Within DFT (r2SCAN), the 193Ir Mössbauer spectrum of FeRu2Ir3 in P21/m is found to have a ⟨δ⟩ relative to Ir metal of 0.69 mm/s. Within r2SCAN+rVV10, RbNaPa2S5 in I4/mcm is found to have a cell volume per atom of 24.4 Å³/atom. Within r2SCAN+U+rVV10 shifted to the HSE06 gap, MnSn2O2Br2 in C2/m is found to have a direct absorption onset at α = 1 μm⁻¹ of 3.00 eV, a calculated optical absorption onset relative to Eg of 0.24 eV, a direct absorption onset at α = 10 μm⁻¹ of 3.56 eV, a direct absorption coefficient at 589 nm of 0.00 per μm and an ideal solar cell efficiency η (thickness L = 0.5 μm, direct absorption) of 4.2 %. Within DFT (r2SCAN), ErPtGa in Pnma is found to have an electronic density of states at the Fermi level N(EF) of 0.46 per eV per atom.